Calculations on monoclinic SrPb₅Se₆ (No. 12) (under an applied pressure of 1.5 GPa) with PBEsol yield a softest optical mode frequency at q = 0 (negative if unstable) of 47.76 cm⁻¹.

Calculations on trigonal SnGeSi (No. 164) (sheared by +3.6% between the [112̄0] and [11̄00] axes) with HSE06 yield a softest optical mode frequency at q = 0 (negative if unstable) of 44.28 cm⁻¹.

With r2SCAN, we obtain for tetragonal HfCoGe₂ (No. 129) (ε_biax = +3% in the (110) plane) a softest optical mode frequency at q = 0 (negative if unstable) of 85.11 cm⁻¹.

Calculations on monoclinic Mg₃HgO₄ (No. 12) with PBEsol yield a softest optical mode frequency at q = 0 (negative if unstable) of 84.12 cm⁻¹.

With PET-OMat-S (machine-learned potential), we obtain for In2B2N2SbAs (Cm) a softest optical mode frequency at q = 0 (negative if unstable) of 78.22 cm⁻¹.

With r2SCAN, we obtain for monoclinic InGaAl₂Sb₂As₂ (No. 8) (+3.6% strain along the [010] axis, no transverse cell relaxation) a softest optical mode frequency at q = 0 (negative if unstable) of 45.16 cm⁻¹.

Calculations on orthorhombic WPd₂ (No. 71) (+3% biaxial strain parallel to (001), zero out-of-plane strain) with PBEsol yield a softest optical mode frequency at q = 0 (negative if unstable) of 100.8 cm⁻¹.

Calculations on tetragonal MoRh₂Al (No. 123) with HSE06 yield a softest optical mode frequency at q = 0 (negative if unstable) of 145.5 cm⁻¹.

Calculations on trigonal LaZrCo₂Sn₂ (No. 164) with MACE-MPA-0 (machine-learned potential) yield a softest optical mode frequency at q = 0 (negative if unstable) of 107.0 cm⁻¹.

Calculations on rhombohedral Ba₂YSbO₆ (No. 148) with r2SCAN yield a softest optical mode frequency at q = 0 (negative if unstable) of 22.43 cm⁻¹.

Calculations on monoclinic SrCd₂Br₅Cl (No. 8) with PBEsol yield a softest optical mode frequency at q = 0 (negative if unstable) of 25.78 cm⁻¹, an average electronic part of the relative permittivity of 3.500 and a n_∞ (orientational average) of 1.871.

With r2SCAN, we obtain for monoclinic Ta₂W (No. 12) a softest optical mode frequency at q = 0 (negative if unstable) of 117.3 cm⁻¹.